DFT results

am-InGaZnO4, interstitial H (charge 0; as H on metal; nearest metals Zn at 1.8 Å, Zn at 2.3 Å, In at 3.2 Å, Ga at 3.2 Å and In at 3.3 Å) by HSE06 on r2SCAN geometries (remark: not checked against measurements; a learned potential made the glass; the structure isn't a minimum in HSE06; this form is never the stable one in HSE06) => standard deviation of the whole ESR pattern from In, Ga and H hyperfine splittings 20.1 mT, standard deviation of the whole ESR pattern from In, Ga and H hyperfine splittings (without the nucleus that adds most) 3.4 mT, participation ratio of the spin (as a share of a cell of about 170 atoms) 0.025
reaction Cu(dmap)2* → Cu(CH3N(CH3)CH2C(CH3)O)(dmap)* + H* on Al-terminated θ-CuAl2(001) precovered with 5.5 CH3 per nm², 1.83 nm² cell, dmap: 1-dimethylamino-2-propoxide by harmonic transition-state theory on optB88-vdW//rev-vdW-DF2 (remark: the same calculation in rev-vdW-DF2 missed its lab check on clean surfaces' barriers; the surface itself rearranges; the layer rearranges into a higher form than its reference, and a lower one may exist; may be too fast, as any rise to the separated fragments isn't counted) => log10 of the forward rate constant in s⁻¹ (200 °C) -5.2, log10 of the forward rate constant in s⁻¹ (300 °C) -2.0, log10 of the forward rate constant in s⁻¹ (400 °C) 0.3, log10 of the reaction probability per collision from the gas (300 °C, if the layer doesn't block it) 0.0
clean Si(001)-2×1, band of the Si-H stretch of SiH bonded to three Si (one mode per cell) at the reacting site after the step H2O(g) → OH* + H* (at the two atoms of one dimer (bare Si and bare Si)), 2.4 nm² cell by GGA-PBEsol (remark: the product may have lower forms) => harmonic wavenumber 2096 cm-1
Au in Fm-3m, free-standing 0.73 nm thick (110) film, 5 atomic layers, 300 K, current along [1-10] by r²SCAN (remark: not checked against measurements) => ballistic conductance per width (Fermi level shifted by -0.2 eV) 8.73 G₀/nm, ballistic conductance per width (Fermi level shifted by -0.1 eV) 8.88 G₀/nm, ballistic conductance per width (Fermi level shifted by +0.1 eV) 8.98 G₀/nm, ballistic conductance per width (Fermi level shifted by +0.2 eV) 9.12 G₀/nm
clean (010)-oriented NiSi surface (Pnma convention, b shorter than a and c), surface Ni atom (bonded to 4 Si, and to C of the adsorbate; 0.2 Å above the adsorbate-free surface's top heavy atom) beside reacted Cr(CO)6 (split into C5CrO5 (on Ni and Si) and CO (on Ni)), at a coverage of 0.89/nm² by PBEsol ΔSCF on r2SCAN+rVV10 geometries (remark: its lab check passed, but had no case like this; the thin slab distorts; the surface is metastable, as it has a lower form; other products may be lower) => core-level Ni 2p3/2 binding-energy shift (relative to the substrate's own line) 0.02 eV
α-quartz silica in P3221, #154, C_{O}-B_{Si} associate, in the q = +1 charge state by r²SCAN (remark: such values missed their lab check) => initial-state O 1s binding-energy shift from the perfect crystal (one atom 3.9 Å from the defect's centre) 1.36 eV, initial-state Si 2p binding-energy shift from the perfect crystal (one atom 4.1 Å from the defect's centre) 0.78 eV, initial-state O 1s binding-energy shift from the perfect crystal (one atom 4.1 Å from the defect's centre) 1.15 eV, initial-state O 1s binding-energy shift from the perfect crystal (one atom 4.3 Å from the defect's centre) 0.68 eV, initial-state O 1s binding-energy shift from the perfect crystal (one atom 4.4 Å from the defect's centre) 1.15 eV
amorphous Si3N4 with 4.3×10¹⁴ cm⁻² NH2 and 4.3×10¹⁴ cm⁻² NH, reaction N-H* + MoCl5 → N-MoCl4* + HCl at a full inhibitor layer of hexafluoroacetylacetone (enol) (bound by Hhfac + NH2* → C5HO2F6* + NH3; 1.7 per nm²), supercell area 1.16 nm², p_gas = 10 Pa by transition-state theory on optB88-vdW//r2SCAN+rVV10 (remark: not checked against measurements; its edge-sharing tetrahedra may be unusually reactive; one patch of a glass that a learned potential made; the slab has a lower form; with estimated vibrations) => log10 of the net rate per site in s⁻¹, ignoring competing reactions (250 °C) -6.9, log10 of the net rate per site in s⁻¹, ignoring competing reactions (400 °C) -5.6, log10 of the net rate per site in s⁻¹, ignoring competing reactions (550 °C) -4.8
CoCl2 bulk phase in R-3m, etch reaction CoCl2(s) + HCOOH(g) → CoCl(HCOO)(g) + HCl(g) by RPBE//r2SCAN+rVV10 (remark: only r2SCAN+rVV10 has a lab check's verdict) => overall reaction energy per atom removed 1.17 eV
gaseous Ir(thd)(CO)2, thd: 2,2,6,6-tetramethyl-3,5-heptanedionato by ωB97M-V//PBE0-D3(BJ) => ground-state spin multiplicity 1
(100) 180° domain wall in orthorhombic Pca21 HfO2, with the tetragonal pattern reversed and the polar layers in register, at +1% biaxial strain across the polar axis by r2SCAN+rVV10 (remark: not checked against measurements) => calculated band gap (of a single domain, on the supercell's k-mesh) 4.97 eV, calculated band gap (with the walls, on the supercell's k-mesh) 4.65 eV, valence band edge relative to a single domain's 0.25 eV, conduction band edge relative to a single domain's -0.07 eV
SiO2 on diamond(111), O atom (bonded to 2 Si at 1.62 Å with an angle of 169°; 5.1 Å into the amorphous SiO2 from the interface) in a stack by PBEsol ΔSCF on HSE06 geometries (remark: atoms' shifts narrowly missed their lab check; one small model of the interface) => core-level O 1s binding-energy shift (relative to the mean line inside the amorphous SiO2) 0.13 eV, initial-state part of the O 1s shift (relative to the mean line inside the amorphous SiO2) 0.16 eV, final-state (screening) part of the O 1s shift (relative to the mean line inside the amorphous SiO2) -0.03 eV
tungsten disilicide in I4/mmm, #139, Fe substituting for W at the (110) stacking fault, R = 1/4[1-11] by r²SCAN => Bader charge of Fe (on the site nearest the fault plane) 0.10 e, distance from Fe to its nearest atom (on the site nearest the fault plane) 2.513 Å, Bader charge of Fe (far from the fault) 0.13 e, distance from Fe to its nearest atom (far from the fault) 2.564 Å, relaxation volume (far from the fault) -3.2 Å³
clean Rh(111), C atom (bonded to H and 2 C, and to Rh of the surface; one of 5 alike) of intact adsorbed aniline, at a coverage of 1.01/nm² by r2SCAN on r2SCAN+rVV10 geometries => Bader charge of C (ground state) -0.09 e, Bader charge of C (with the core hole, counting its charge) -1.18 e, adsorbate's gain of Bader electrons with the core hole (which overstates the charge transfer) 0.86, range of the initial-state C 1s shifts over the like atoms (highest less lowest) 0.27 eV
the gas-phase dissociative electron attachment e⁻ + PF2Br → PF2 + Br⁻ by B2GP-PLYP-D3(BJ)//ωB97X-D3(BJ) (remark: not checked against measurements) => thermochemical threshold energy at 0 K -0.35 eV
cobalt aluminide in Pm-3m, #221, free-standing (110) nanofilm (thickness 0.8 nm), 4-atomic-layer slab, ordered H adsorption on the top side at a coverage of 8.9 × 10¹⁴ atoms/cm², conduction along [1-10] at 300 K by r2SCAN on rescaled PBEsol geometries (remark: not checked against measurements) => ballistic conductance per width 5.39 G₀/nm, ballistic conductance per cross-sectional area 0.523 ×10¹⁵ S/m², ratio to the bulk's ballistic conductance per area 1.38, ratio to the bulk's conductivity (at the same constant relaxation time) 1.02, ratio to the clean film's ballistic conductance (along the same crystal direction) 0.883
bare (001) surface of C54-TiSi2, surface Ti atom (bonded to 8 Si, and to Cl and Si of the adsorbate; 0.1 Å above the adsorbate-free surface's top heavy atom; one of 2 alike) beside reacted Si2Cl6 (split into Cl2Si2 (on Si and Ti), 3 × Cl (on Ti) and Cl (on Si and Ti)), at a coverage of 0.64/nm² by r2SCAN+rVV10 (remark: the thin slab distorts; the surface is metastable, as it has a lower form; other products may be lower) => shortest bond length Ti-Si 2.57 Å, longest bond length Ti-Si 3.07 Å, bond length Ti-Cl (to the adsorbate) 2.32 Å, bond length Ti-Si (to the adsorbate) 2.89 Å
Al in Fm-3m, free-standing 2.66 nm diameter [110] nanowire, 99 atoms per repeat, 300 K, current along the wire by PBEsol on rescaled r2SCAN geometries (remark: not checked against measurements; the k-mesh may miscount a channel) => ballistic conductance 69.1 G₀, ballistic conductance per cross-sectional area 0.948 ×10¹⁵ S/m², ratio to the bulk's ballistic conductance per area 0.651, ratio to the bulk's conductivity (at the same constant relaxation time) 0.454
CuI* + B* → Cu* + BI* on Cu(111) by harmonic transition-state theory on RPBE//rev-vdW-DF2 (remark: the saddle is only one stage's, and another may be higher; a lower minimum lies just before the saddle; DFT didn't follow the whole path) => log10 of the forward rate constant in s⁻¹ (200 °C, per site at unit coverages) 13.0, log10 of the forward rate constant in s⁻¹ (300 °C, per site at unit coverages) 13.1, log10 of the forward rate constant in s⁻¹ (400 °C, per site at unit coverages) 13.1
amorphous SiO2 with an orthorhombic Hf0.5Zr0.5O2(100) overlayer, O atom (bonded to 1 Si at 1.68 Å, 1 Zr at 2.06 Å and 1 Hf at 2.26 Å; 2.1 Å from the defect's centre; 0.1 Å into the amorphous SiO2 from the interface) at an O vacancy (charge -1; spin moment 1 μB; 0.3 Å into the orthorhombic Hf0.5Zr0.5O2 from the interface) in a stack by PBEsol ΔSCF on HSE06 geometries (remark: atoms' shifts narrowly missed their lab check; one small model of the interface; the alloy is an ordered stand-in; the mean of any spin-split line) => core-level O 1s binding-energy shift (relative to the same atom without the defect) -0.81 eV
bare W(110), reaction Mo(C6H6)2 → C12H11Mo* + H* (by C-H scission) at a full inhibitor layer of butanethiol (bound by BuSH → C4H9* + S* + ½ H2; 2.7 per nm²), less one molecule per cell,, 1.48 nm² cell by r2SCAN+rVV10 (remark: not checked against measurements; a higher saddle may lie on the way; a spectator ligand has slipped on or left its metal; a structure isn't fully relaxed; an unconfirmed saddle; the inhibitors move aside, over an unknown barrier) => transition-state energy (relative to the separated reactants) -2.12 eV, shift of the transition-state energy by the inhibitor (inhibited less uninhibited surface, each at its best site) 1.73 eV
AA-stacked bilayer WS2 (parallel, AbA AbA), ε_biaxial = -4%, registry given bottom first, anions in caps by rev-vdW-DF2 (remark: not checked against measurements; sensitive to the choice of valence shells) => energy relative to AbA BcB stacking 58.86 meV per unit cell, interlayer spacing between the facing atomic planes 3.639 Å
diffusion of the Co self-interstitial along the coincidence interface of CoAl(110) with Si-terminated 3C-SiC(111), commensurate 8:11 interface supercell, rotated 12.4°, SiC strained 3.1%/-3.3% by r²SCAN (remark: this method missed its lab check; an idealized interface; the host has moments that may be an artifact; not relaxed in its magnetic state; the interface was relaxed in a higher electronic state) => migration barrier (along [001]) 2.30 eV, migration barrier (along [1-10]) 2.03 eV, migration barrier in the easiest direction minus the bulk's 1.45 eV, migration barrier in the easiest direction minus the bulk's, plus the segregation energy -3.52 eV
N occupying the oxygen site in amorphous 2:1:2 In-Ga-Zn oxide, nearest neighbors of the original O atom: Zn (1.88 Å), Ga (2.07 Å), In (2.16 Å), In (2.34 Å) by DD-PBE0 (remark: a learned potential made the glass; not checked against measurements, and a related check on crystals missed; one site in one model) => reaction energy of filling the O vacancy (negative if favourable) (from ½N2, charge 0 when empty and -1 when filled, Fermi level at the conduction band minimum) -0.10 eV, reaction energy of filling the O vacancy (negative if favourable) (from ½N2, charge +2 when empty and -1 when filled, Fermi level at the conduction band minimum) -0.11 eV
the gas-phase dissociation Si(NH2)(NMe2)2 → Si(NH2)(NMe2) + NMe2 by ωB97M-V//ωB97X-D3(BJ) (remark: not checked against measurements) => bond dissociation energy at 0 K 1.71 eV